Simulation summary

crystal	space group	case	method	result
MgNiO<sub>2</sub>	Imma, No. 74	-	Boltzmann equation in r2SCAN+U	average frequency-normalised phonon broadening at 300 K from r2SCAN+U Boltzmann transport calculations 1.03 %
MnTiO<sub>4</sub>	Cmmm, No. 65	temperature: 300	Boltzmann equation in r2SCAN+U	average frequency-normalised phonon broadening at 300 K from r2SCAN+U Boltzmann transport calculations 1.75 %; wave-like tunneling fraction of the lattice thermal conductivity at 300 K from the Boltzmann transport equation with r2SCAN+U 1.56 %
Mg<sub>4</sub>VO<sub>5</sub>	P-3m1, No. 164	temperature: 300	Boltzmann equation in r2SCAN+U	average frequency-normalised phonon broadening at 300 K from r2SCAN+U Boltzmann transport calculations 0.69 %
Mg<sub>3</sub>NiO<sub>4</sub>	Pm-3m, No. 221	temperature: 300	Boltzmann equation in r2SCAN+U	average frequency-normalised phonon broadening at 300 K from r2SCAN+U Boltzmann transport calculations 0.85 %; wave-like tunneling fraction of the lattice thermal conductivity at 300 K from the Boltzmann transport equation with r2SCAN+U 1.60 %